Crystal, Case, Method, Remark, Quadrupole coupling C_Q of ¹⁷O [MHz]
amorphous InGaZnO4, "O atom (bonded to 1 In, 1 Ga and 1 Zn; to 2 In and 1 Ga without the defect; 1.79 Å from the defect) at an O vacancy (charge +2; the missing O was bonded to 2 Ga and 1 Zn; nearest metals Zn at 1.9 Å, Ga at 2.1 Å, Ga at 2.7 Å, In at 3.6 Å and Ga at 3.8 Å)", HSE06 on r2SCAN geometries, such values missed their lab check; a learned potential made the glass; includes a lasting rearrangement of the glass, 5.83
"amorphous mixed oxide of indium, gallium and zinc in the atomic proportions 1:4:1", "O atom (bonded to 4 Ga; 2.86 Å from the defect) at an O vacancy (charge +2; the missing O was bonded to 1 In and 2 Ga; nearest metals Ga at 2.1 Å, Ga at 2.3 Å, Ga at 2.5 Å, In at 2.9 Å and Ga at 2.9 Å)", LAK on r2SCAN geometries, such values missed their lab check; a learned potential made the glass, 2.69
"amorphous mixed oxide of indium, gallium and zinc in the atomic proportions 4:2:3", "O atom (bonded to 3 In and 1 Zn; 2.93 Å from the defect) at an O vacancy holding one H (charge +1; as H on metal; the missing O was bonded to 3 In and 1 Zn; nearest metals In at 2.1 Å, In at 2.3 Å, Zn at 2.4 Å, In at 2.7 Å and Zn at 3.1 Å)", HSE06 on r2SCAN geometries, such values missed their lab check; a learned potential made the glass, 2.64
amorphous ternary oxide containing gallium and zinc in a mole ratio of 5 to 1, "O atom (bonded to 3 Ga at 1.83 to 1.92 Å), defect-free, quenched sample 1", r2SCAN with semicore states, such values missed their lab check; a learned potential made the glass, 5.96